[WC] SeTe3TiW, two-dimensional (2D) nanosheet (remark: doubtful): E_vac − EF = 5.06 eV